We ran r2SCAN meta-GGA on NpSi3 in P4/mmm (+2.4% biaxial strain in the (001) plane, other dimensions held) and found that its magnetization M is 0.0 μB per atom.